DD-PBE0 on HSE06 geometries predicts that N on O's site next to Ti on Hf's site in monoclinic HfO2 (space group P21/c) (charge 0, spin 1/2, on the O site with 3 Hf at a mean 2.08 Å, about C1 symmetry, nucleus: Ti with 6 O at 1.87 to 2.29 Å and 1 N at 1.95 Å, part of the defect, 1.95 Å from the atom with the most spin) (remark: not checked against measurements; this charge is never the stable one) has a quadrupole coupling constant eQV_zz/h for titanium-47 of -29.2 MHz.
PBEsol on HSE06 geometries predicts that Sc on Al's site next to Ti on Al's site in wurtzite AlN (space group P63mc) (charge 0, spin 1/2, about Cs symmetry, nucleus: Ti with 4 N at 1.96 to 2.04 Å, part of the defect and with the most spin) (remark: not checked against measurements) has a quadrupole coupling constant eQV_zz/h for titanium-47 of -26.5 MHz.
HSE06 hybrid DFT gives a tantalum-for-titanium substitution (Ta_Ti) in rutile (titania) (charge 0, spin 1/2, about C2v symmetry, nucleus: Ti with 6 O at 2.00 to 2.03 Å, with the most spin) (remark: not checked against measurements; the defect's images may have set the spin's place) a quadrupole coupling constant eQV_zz/h for titanium-47 of 34.2 MHz and a quadrupolar asymmetry parameter ηQ of 0.07.
DD-PBE0 on HSE06 geometries gives Au on Ti's site in tetragonal SrTiO3 (space group I4/mcm) (charge -2, spin 1/2, about C1 symmetry, nucleus: Ti with 6 O at 1.82 to 2.07 Å, 3.9 Å from the atom with the most spin) (remark: not checked against measurements; this charge is never the stable one; some of the distortion may be the host's own) a quadrupole coupling constant eQV_zz/h for titanium-47 of -22.9 MHz.
r2SCAN on HSE06 geometries gives the titanium–silicon complex (Ti_Si–Si_N) in β-silicon nitride (space group P63/m) (charge +3, spin 1, on the N site with 3 Si at a mean 1.74 Å, about Cs symmetry, nucleus: Ti with 6 N at 2.47 to 2.61 Å and 3 Si at 2.71 to 2.80 Å, part of the defect and with the most spin) (remark: not checked against measurements) a quadrupole coupling constant eQV_zz/h for titanium-47 of 18.4 MHz.